DFT results

The step along [010] on the Al-ended (100) surface of RuAl in Pm-3m (unreconstructed, one layer high, from the vicinal (301) surface with terraces 8.9 Å wide, second lowest-energy edge termination in PBEsol at midway chemical potentials, whose least coordinated atom is Al with 8 neighbours, with 0.5 fewer Al atoms per period than the crystal and its terraces would have) was studied in r2SCAN+rVV10 on rescaled PBEsol geometries (remark: such dipoles came out smaller than the few measured ones), where its step dipole per period along the edge (positive values lower the work function) equals -0.629 D.